solid In3(C2H6Sb)3(Me)6 (C2H6Sb has SMILES [CH3][Sb-][CH3]), molecular crystal, space group P21/c, 4 formula units per primitive cell; rev-vdW-DF2; mean In-C bond length: 2.202 Å; mean In-Sb bond length: 2.898 Å; shortest intermolecular Sb-C contact: 3.73 Å; shortest intermolecular Sb-H contact: 3.23 Å; shortest intermolecular C-H contact: 2.72 Å; shortest intermolecular In-C contact: 3.92 Å
reaction Rh(hfac)(CO)* → Rh(hfac)* + CO* on Rh(111), hfac: hexafluoroacetylacetonate; optB88-vdW//rev-vdW-DF2 (remark: this method puts whole depositions too far uphill); reaction energy (each species adsorbed separately): 0.31 eV
gas-phase dissociative ionization e⁻ + SnCl4(NCMe) → SnCl3(NCMe) + Cl⁺ + 2 e⁻, NCMe: acetonitrile; PBE0-D3(BJ)//ωB97X-D3(BJ) (remark: not checked against measurements); thermochemical threshold energy at 0 K: 16.34 eV
N2O adsorbed on TiN(111), with a full layer of O in the places of the next N, and H on one O in three, coverage 1.08 per nm², intact; r²SCAN+rVV10 (remark: an idealized termination; at best metastable, as a reacted form is lower in r2SCAN+rVV10); net Bader charge on the adsorbate: 0.00 e; work function change on adsorption: -0.05 eV
Au1 Ga1 Li2 (F-43m), r2SCAN structure; r²SCAN with spin–orbit coupling; mean Fermi velocity: 11.0 ×10⁵ m/s
GaN (gallium nitride), As incorporated on the N sublattice adjacent to a missing Ga atom, charge -2, spin 1/2, about Cs symmetry, nucleus: N with 3 Ga at 1.87 to 1.88 Å, 2.77 Å from the atom with the most spin, mean of 3 alike; r²SCAN on HSE06 geometries; quadrupole coupling eQVzz/h of ¹⁴N: -1.57 MHz; net spin on the atom (in its Voronoi cell): 0.126 electrons
single Ga atom on freestanding pristine monolayer GaSe, at the transition state for passing through; r²SCAN+rVV10; distance from the sheet's mid-plane: 2.94 Å; Bader charge of Ga: 0.41 e; Hirshfeld moment of Ga: 0.34 μB; net spin moment: 1 μB; shortest Ga-Se distance: 2.31 Å; shortest Ga-Ga distance: 2.47 Å
rutile germania, Ga incorporated on the Ge sublattice, in its lowest form at each charge; hybrid DFT (HSE06) (remark: the supercell may bias an open shell's anisotropy; not checked against measurements); change in formation energy at a hydrostatic volume change of -1.5% (charge 0): 93 meV; change in formation energy at a hydrostatic volume change of +1.5% (charge 0): -92 meV; change in formation energy at -2% biaxial strain in the (001) plane (charge 0): 154 meV; change in formation energy at +2% biaxial strain in the (001) plane (charge 0): -137 meV; change in formation energy at -1% strain under uniaxial stress along [100] (charge 0): 19 meV; change in formation energy at +1% strain under uniaxial stress along [100] (charge 0): -21 meV
ZnInGaO4 (indium gallium zinc oxide) (R3m), Li incorporated on the In sublattice, ordered model, charge -2, no free-carrier scattering, 1e20 defects/cm³, averaged over directions; r²SCAN + T-matrix and Boltzmann transport (remark: this method missed its lab check on dopants that give free carriers; the defect's scattering is probably a little low; the real, disordered material conducts heat much less well; rough, as an atom is too loosely held to be harmonic); lattice thermal conductivity at 300 K (free paths limited by boundaries to 20 nm): 4.83 W/(m K); lattice thermal conductivity at 300 K (free paths limited by boundaries to 100 nm): 8.08 W/(m K); lattice thermal conductivity at 300 K (free paths limited by boundaries to 1000 nm): 13.4 W/(m K)
reaction Ni(tmeda)Cl2* + Si* → Ni(tmeda)Cl* + SiCl* on Ni/Si-terminated NiSi(111), tmeda: tetramethylethylenediamine; rev-vdW-DF2 (remark: this method puts whole depositions too far uphill); reaction energy (each species adsorbed separately): -1.75 eV
surface of dried amorphous SiO2, with exposed Si atoms under strain and 1.4 free OH per square nanometre, intact adsorbed HfI4, coverage 0.69 per nm²; r²SCAN on r²SCAN+rVV10 geometries (remark: one small patch, and a learned potential made the glass; the surface is metastable, as it has a lower form; at best metastable, as a reacted form is lower); shift of the vacuum level by the adsorbate (relative to the adsorbate-free surface): 0.20 eV
product complex of the gas-phase protolysis Ti(N(CH3)2)4 + NH3 → Ti(N(CH3)2)3(NH2) + HN(CH3)2, singlet; ωB97X-D3(BJ); entropy at 298 K and 1 bar relative to the separated reactants: -160.8 J/(mol K); total Hirshfeld charge on the first reactant's atoms: 0.08 e
LiF (Fm-3m), cleavage on the (100) plane, cut between atomic planes 1.99 Å apart, with Li and F outermost on both sides; r²SCAN+rVV10 on r²SCAN geometries (remark: not checked against measurements); relaxed work of separation (both faces together, in the 1×1 cell): 1.114 J/m²; rigid work of separation (both faces together, unrelaxed): 1.15 J/m²; peak traction (in rigid separation, estimated at r2SCAN's peak opening): 9.90 GPa
reaction Al(N(CH3)2)2(Cp)* → Al(N(CH3)2)2* + (Cp)* on Al-terminated Al3Ta(110); rev-vdW-DF2 (remark: the barrier may be too low, as DFT didn't follow the whole path); Al-C distance in the transition state (breaking bond): 3.06 Å; magnitude of the transition state's imaginary frequency (rigid slab): 63 cm-1; net Bader charge on the adsorbate in the transition state: -1.46 e; zero-point correction to the forward barrier: -0.05 eV
Si(110) surface with its remaining dangling bonds terminated by H, reaction SiH3CH3(g) → SiH2CH3* + H* (dissociative adsorption) at two bonded surface atoms (bare Ge and bare Ge), 1.25 nm² cell; HSE06-D3(BJ)//r²SCAN+rVV10 (remark: r2SCAN+rVV10 missed its lab check on barriers); activation barrier (from the adsorbed state): 0.74 eV; transition-state energy (relative to the separated reactants): 0.18 eV; reverse barrier: 2.10 eV; overall barrier (largest rise from any state to a later one): 0.74 eV
Mo (molybdenum) (Im-3m), dissolved Ru; DFT (r2SCAN) (remark: this method missed its lab check on differences between solutes); equilibrium activation energy of diffusion by vacancies, from its most stable site: 3.95 eV